First-principles data

Ag2HgSiTe2Se2 [C2], Cr on Si's site | the study of a defect in HSE06 (with r²SCAN+rVV10's lattice and size correction) | HSE06 defect acceptor level above the VBM: 0.39 eV | HSE06 trap depth of the deepest defect level, relative to the nearest band edge: 0.39 eV
N11Si6Sm3 [#100], P-for-Si substitution (PSi) | the study of a defect in HSE06 (with r²SCAN's lattice and size correction) (remark: 4f levels left out) | HSE06 defect acceptor level above the VBM: 3.47 eV | HSE06 trap depth of the deepest defect level, relative to the nearest band edge: 0.77 eV | HSE06 donor transition level of the dopant below the conduction-band minimum: 0.77 eV
zinc beryllium telluride (ZnBeTe2) [#115], F-for-Te substitution (FTe) | the study of a defect in HSE06 (with r²SCAN+rVV10's lattice and size correction) | HSE06 defect acceptor level above the VBM: 1.19 eV | HSE06 trap depth of the deepest defect level, relative to the nearest band edge: 1.19 eV | fluorine donor binding energy below the conduction band edge with the HSE06 hybrid functional: 1.31 eV
α-O7Si2Y2 [#2], P-for-Si substitution (PSi) | the study of a defect in HSE06 (with r²SCAN's lattice and size correction) | HSE06 defect acceptor level above the VBM: 4.76 eV | HSE06 trap depth of the deepest defect level, relative to the nearest band edge: 1.79 eV | HSE06 donor transition level of the dopant below the conduction-band minimum: 1.79 eV
hafnium zirconium oxide (Hf3ZrO8) [#1], Nb-for-Hf substitution (NbHf) | the study of a defect in HSE06 (with r²SCAN's lattice and size correction) | HSE06 defect acceptor level above the VBM: 4.24 eV | HSE06 trap depth of the deepest defect level, relative to the nearest band edge: 2.18 eV | HSE06 donor transition level of the dopant below the conduction-band minimum: 2.18 eV
AsHgInSe [#160], N-for-Se substitution (NSe) | a hydrogen-like model (on r²SCAN+rVV10's band mass) (remark: a hydrogen-like estimate) | HSE06 defect acceptor level above the VBM: 0.02 eV | HSE06 trap depth of the deepest defect level, relative to the nearest band edge: 0.02 eV
AsSe2 [C2], As vacancy | the study of a defect in HSE06 (with r²SCAN+rVV10's lattice and size correction) | HSE06 defect acceptor level above the VBM: 1.12 eV | distance of the deepest V_As transition level from the closest band edge in HSE06: 0.67 eV | donor level below the CBM (HSE06): 0.67 eV
lithium beryllium nitride (LiBeN) [#14], interstitial H atom (H_i) | the study of a defect in HSE06 (with r²SCAN+rVV10's lattice and size correction) | HSE06 defect acceptor level above the VBM: 2.38 eV | HSE06 trap depth of the deepest defect level, relative to the nearest band edge: 1.53 eV | depth of the hydrogen interstitial donor level below the conduction band edge, from HSE06: 1.53 eV | HSE06 formation energy of H_i⁺ at the VBM (H2 gas reference): -0.64 eV